{"compound": "AgCo2Ni", "space_group": "P4mm", "method": "EAM (force field)", "K0 [GPa]": 138}